First-principles data

| crystal | symmetry | functional | result | experiment |
|---|---|---|---|---|
| Pd5InAs | P4/mmm | DFT-r2SCAN | phonon-limited in-plane resistivity ρab at 300 K 15.28 uOhm cm; phonon-induced electrical resistivity in the c direction at 300 K 9.982 uOhm cm; λe-ph 0.115; electron mean free path at 300 K 28.21 nm | - |
| Ni6NbSi | P-6m2, No. 187 | SevenNet-l3i5 (machine-learned potential) | V/N 11.6 A^3/atom | - |
| rhombohedral cadmium metastannate | - | DFT-PBEsol | K0 145 GPa | CdSnO3 (phase not stated): bulk modulus = 185 GPa |
| ZrMoCN | P-6 | BEEF-vdW | electronic density of states near the Fermi level (within about 0.4 eV) 0.470 states/eV per atom | - |